First-principles data

Compound  Space group  Functional  Remark  Result
Be2CdHgS4  I-4  r2SCAN  without LO-TO splitting  top zone-centre optical mode 527 cm-1
tetragonal Al3Au4Ti  P4/mmm  HSE06  -  lowest zone-centre optic mode frequency (negative when imaginary) 25.92 cm-1
trigonal ordered In0.75Ga0.25P  P3m1  MACE-MPA-0 (machine-learned potential)  -  V/N 25.3 A^3/atom
tetragonal PdZr2Ge  P4/mmm  PBEsol  without LO-TO splitting  top zone-centre optical mode 220 cm-1